First-principles data

r²SCAN run on B-O₅Ta₂, +1.5% (001) biaxial strain finished: energy relative to the unstrained cell = 4.480 meV/atom, mean in-plane stress, positive in tension = 4.215 GPa
PET-OMat-S (machine-learned potential) run on AlIrMgRh (F4̄3m), biaxially strained by +3% in the (001) plane, cell otherwise fixed finished: energy relative to the unstrained cell = 29.17 meV/atom, mean in-plane stress, positive in tension = 10.29 GPa
PET-MAD-S 1.6+D3(BJ) (machine-learned potential) run on Ga₂In₄Se₃Te₃ (P3m1), +2.4% (0001) biaxial strain finished: energy relative to the unstrained cell = 8.295 meV/atom, mean in-plane stress, positive in tension = 1.739 GPa
MACE-MPA-0 (machine-learned potential) run on Li₃S₃Sb (R3̄), -2% (0001) biaxial strain finished: energy relative to the unstrained cell = 3.150 meV/atom, mean in-plane stress, positive in tension = -1.261 GPa
PET-OMat-S (machine-learned potential) run on Cl₃Ti, two-dimensional (2D) nanosheet, +2% uniaxial strain along the shortest lattice vector finished: energy relative to the unstrained cell = 0.586 meV/atom, uniaxial stress, positive in tension = 0.346 N/m
PET-MAD-S 1.6 (machine-learned potential) run on Al₂GaInSb₄ (P222), +2.25% shear, axes [010] and [100] finished: energy relative to the unstrained cell = 0.851 meV/atom, shear stress = 0.506 GPa
GGA-PBEsol run on AlGa (R3̄m), -1% (0001) biaxial strain (remark: doubtful: the k-mesh, or the interpolation on it, may be too coarse) finished: energy relative to the unstrained cell = 1.427 meV/atom, mean in-plane stress, positive in tension = -1.372 GPa
GGA-PBEsol run on Au9InSn2 (P-6m2), +3% biaxial strain in the (0001) plane (remark: doubtful) finished: energy relative to the unstrained cell = 2.824 meV/atom
GGA-PBEsol run on HgS₃Se₂Zn₄ (Imm2), +2.4% (100) biaxial strain finished: energy relative to the unstrained cell = 9.019 meV/atom, mean in-plane stress, positive in tension = 2.856 GPa
GGA-PBEsol run on As₃LiO₈ (C2/m), -3% (001) biaxial strain (remark: doubtful: two programs disagree under PBEsol) finished: energy relative to the unstrained cell = 16.13 meV/atom
r²SCAN run on InN₄Sc₃ (R3m), +3.6% (0001) biaxial strain (remark: doubtful: two programs disagree under PBEsol) finished: energy relative to the unstrained cell = 30.05 meV/atom
GFN1-xTB (tight binding) run on Al₂Ga₃P₄Sb (R3m), -1.5% (112̄0) biaxial strain finished: energy relative to the unstrained cell = 4.072 meV/atom, mean in-plane stress, positive in tension = -1.975 GPa
PET-OMAD-S (machine-learned potential) run on Ta₄VW (C2/m), +1.5% shear, axes [010] and [001] finished: energy relative to the unstrained cell = 0.364 meV/atom, shear stress = 0.460 GPa
PET-OMat-S (machine-learned potential) run on CuO₃Pr (R3̄c), +1.12% shear, axes [112̄0] and [0001] finished: energy relative to the unstrained cell = 0.304 meV/atom, shear stress = 0.790 GPa
PET-MAD-S 1.6 (machine-learned potential) run on ilmenite-type O₃SiZn (R3̄), -1% (101̄0) biaxial strain finished: energy relative to the unstrained cell = 2.200 meV/atom, mean in-plane stress, positive in tension = -4.098 GPa
PBEsol+D3 run on CdO₂Zn (P3m1), +1% [11̄00] uniaxial strain, lateral dimensions fixed finished: energy relative to the unstrained cell = 0.654 meV/atom, uniaxial stress, positive in tension = 1.468 GPa
PET-MAD-S 1.6 (machine-learned potential) run on Ag₂GeS₃ (Cmc2₁), -3.6% [010] uniaxial strain finished: energy relative to the unstrained cell = 3.409 meV/atom, uniaxial stress, positive in tension = -1.319 GPa
MACE-MPA-0+D3(BJ) (machine-learned potential) run on CuInS₃Sr (Cmcm), -1% [001] uniaxial strain finished: energy relative to the unstrained cell = 0.486 meV/atom, uniaxial stress, positive in tension = -0.779 GPa
PET-OMat-S (machine-learned potential) run on Cr₃Ge₂V₃ (Pmm2), +3% shear, axes [010] and [001] finished: energy relative to the unstrained cell = 3.860 meV/atom, shear stress = 3.200 GPa
GGA-PBEsol run on TaNb3As2P2 (Cm), +1.5% biaxial strain in the (001) plane finished: energy relative to the unstrained cell = 5.964 meV/atom, mean in-plane stress, positive in tension = 4.162 GPa
MACE-MPA-0+D3(BJ) (machine-learned potential) run on B1 NY, biaxially strained by +1.6% in the (110) plane, cell otherwise fixed finished: energy relative to the unstrained cell = 9.253 meV/atom, mean in-plane stress, positive in tension = 6.175 GPa
rigid-ion Morse (force field) run on TiSiO4 (Pmmm), -1% biaxial strain in the (001) plane finished: energy relative to the unstrained cell = 3.474 meV/atom, mean in-plane stress, positive in tension = -6.030 GPa
GGA-PBEsol run on As₄Ga₃In₃P₂ (P3m1), biaxially strained by +2.4% in the (112̄0) plane, cell otherwise fixed finished: energy relative to the unstrained cell = 12.29 meV/atom, mean in-plane stress, positive in tension = 3.331 GPa
r²SCAN run on GeRu₂Si (P2₁), -1.2% (010) biaxial strain finished: energy relative to the unstrained cell = 3.543 meV/atom, mean in-plane stress, positive in tension = -3.424 GPa
LDA run on Cl₂HgSSb₂Se (Cm), +2% (100) biaxial strain (remark: doubtful: it relaxed to a cell whose proportions differ from the given one's by over 8%) finished: energy relative to the unstrained cell = 2.629 meV/atom, mean in-plane stress, positive in tension = 0.871 GPa
SevenNet-0 (machine-learned potential) run on Pb₇STe₆ (C2/m), biaxially strained by +1% in the (001) plane, cell otherwise fixed finished: energy relative to the unstrained cell = 1.954 meV/atom, mean in-plane stress, positive in tension = 0.895 GPa
MACE-MPA-0+D3(BJ) (machine-learned potential) run on HfMoO₈TiZr (P222), +1.6% [010] uniaxial strain, lateral dimensions fixed finished: energy relative to the unstrained cell = 2.948 meV/atom, uniaxial stress, positive in tension = 5.228 GPa
PET-OMat-S (machine-learned potential) run on YNi4Cd (F-43m), +0.5% biaxial strain in the (001) plane finished: energy relative to the unstrained cell = 0.447 meV/atom, mean in-plane stress, positive in tension = 0.980 GPa
MACE-MPA-0 (machine-learned potential) run on Ta2WCo9 (R3m), +0.5% biaxial strain in the (10-10) plane finished: energy relative to the unstrained cell = 0.808 meV/atom, mean in-plane stress, positive in tension = 2.142 GPa
r²SCAN run on SrPdCu4 (P-6m2), -1.5% biaxial strain in the (0001) plane finished: energy relative to the unstrained cell = 3.777 meV/atom, mean in-plane stress, positive in tension = -2.455 GPa
rev-vdW-DF2 run on Sb₂Se₂Te (R3m), +3.6% shear, axes [112̄0] and [0001] finished: energy relative to the unstrained cell = 2.997 meV/atom, shear stress = 0.905 GPa
CHGNet 0.3.0 (machine-learned potential) run on Pb₃SnTe₄ (C2/m), -1% (001) biaxial strain finished: energy relative to the unstrained cell = 0.400 meV/atom, mean in-plane stress, positive in tension = -0.204 GPa